| Formula | Symmetry | Functional | Result | measured |
|---|---|---|---|---|
| VNbO4 | P2/c | r²SCAN+U | m* of holes at 9° from the c-axis 4.5 mₑ; b-axis hole effective mass 7.2 mₑ; hole effective mass at 9° from the normal to the bc plane 11 mₑ | - |
| C12H8O2 | P21/c | r²SCAN+rVV10 | electron DOS effective mass 6.0 mₑ; conduction-band effective DOS at 300 K 3.7e+20 cm^-3; energy distance from the lowest conduction band to the next 0.00 eV; hole effective mass 4.6 mₑ; effective hole mass for density of states calculations 8.2 mₑ; effective DOS Nv (T = 300 K) 5.9e+20 cm^-3 | - |
| Heusler SnHfNi2 | - | HSE06 | calculated band-gap energy 0.00 eV | band gap = 0 eV (Heusler, a metal, no gap) |
| Sr3RhIn3Ge2 | P-62m | r2SCAN | elastic shear modulus 31.0 GPa; elastic modulus 78.5 GPa; lateral contraction ratio ν 0.26; mass density 6.28 g/cm3; inverse volume compressibility 55.0 GPa; universal elastic anisotropy (AU) 0.60 | - |
| RuCoBiSrO6 | Pc | r²SCAN+U | max. atomic-sphere spin moment ms 2.59 Bohr magnetons; mean spin-splitting energy over the uppermost 1 eV of the occupied bands 0.027 eV; average spin splitting in the lowest 1 eV of unoccupied states 0.016 eV; stabilization energy of the best altermagnetic state over the best competing magnetic state 5.9 meV per magnetic atom | - |
| Sr8GaAl2 | C2/m | r2SCAN | unsigned quadrupole coupling constant (QCC) of Al 5.10 MHz; Al NQR frequency ν_NQR (highest line) 1.41 MHz | - |
| MgIn2Se4 (magnesium indium selenide) | I-42m | r²SCAN+rVV10 shifted to the HSE06 gap | calculated blueshift of the absorption onset from the bandgap 0.05 eV; absorption threshold for vertical transitions at α = 10 μm⁻¹ 3.18 eV; direct absorption coefficient at 589 nm 1.6 per μm; ideal solar conversion efficiency of a 0.5 micron thick PV cell without phonon-assisted absorption 20.8 % | - |
| Sn2IrSr | Cmcm | r2SCAN | ⟨ε2^inter⟩ (800–2500 nm) 21 | - |